Calculated properties

We ran DFT-r2SCAN on ordered W0.5Mo0.5O3 in No. 35 (+3% uniaxial strain along [001]) and found that its longest Mo bond length in the first coordination shell is 1.803 Å and its average transverse strain is -0.856 %. We ran rev-vdW-DF2 on WMo3O12 in Pm (+1.5% biaxial strain in the (001) plane) and found that its longest Mo bond length in the first coordination shell is 2.190 Å and its (001) out-of-plane strain is -2.275 %. When WMoSe4 in Pmmn (-0.5% uniaxial strain along [010]) is calculated with PBE+D3(BJ), the longest Mo bond length in the first coordination shell is 2.532 Å and the average transverse strain is 0.029 %. When HfMo3N4 in No. 10 (-1% biaxial strain in the (001) plane) is calculated with DFT-PBE, the longest Mo bond length in the first coordination shell is 2.214 Å and the (001) out-of-plane strain is 0.494 %. We ran DFT-PBEsol on ordered W0.5Mo0.5 in No. 40 (+2.4% biaxial strain in the (010) plane) and found that its longest Mo bond length in the first coordination shell is 3.144 Å and its (010) out-of-plane strain is -2.174 %. We ran DFT-PBE on WMoGe2Si2 in No. 38 and found that its longest Mo bond length in the first coordination shell is 2.747 Å. When NbW2MoS8 in No. 25 (-1% biaxial strain in the (010) plane) is calculated with PBE+D3(BJ), the longest Mo bond length in the first coordination shell is 2.408 Å and the (010) out-of-plane strain is 0.275 %. When TiMo6 in Fmmm is calculated with DFT-PBEsol, the longest Mo bond length in the first coordination shell is 2.724 Å. When WMo3S8 in Pmm2 (-2% biaxial strain in the (010) plane) is calculated with PBE+D3(BJ), the longest Mo bond length in the first coordination shell is 2.392 Å and the (010) out-of-plane strain is 0.688 %. We ran DFT-r2SCAN on ordered W0.25Mo0.75N in No. 10 (+1.2% biaxial strain in the (010) plane) and found that its longest Mo bond length in the first coordination shell is 2.210 Å and its (010) out-of-plane strain is -0.866 %. When WMo3S6Se2 in No. 8 (at 3 GPa) is calculated with r²SCAN+D3(BJ), the longest Mo bond length in the first coordination shell is 2.511 Å and the ΔV/V0 is -5.028 %. When ordered W0.5Mo0.5N in No. 9 (+0.5% biaxial strain in the (010) plane) is calculated with DFT-r2SCAN, the longest Mo bond length in the first coordination shell is 2.264 Å and the (010) out-of-plane strain is -0.426 %.